DFT results

* FePtPdNi5 (P4/mmm), Ni-site Al (Al(Ni)) (next to 4 Fe and 8 Ni), 1 of 20 replaced: DFT (r2SCAN) ΔE_sub -1.20 eV
* Si3CGe2 (C222_1), C-site B (B(C)), 1 of 4 replaced: DFT (LDA) ΔE_sub -0.09 eV
* Pd6NiCu (P4/mmm), Ni-site Ir (Ir(Ni)), 1 of 4 replaced: SOGGA11 (remark: doubtful: it includes the strain energy of another functional's geometry) ΔE_sub 0.53 eV
* Mg2AuAg (P4/mmm), Mg-site Ca (Ca(Mg)), 1 of 16 replaced: r2SCAN-L (remark: doubtful: it includes the strain energy of another functional's geometry) ΔE_sub 0.07 eV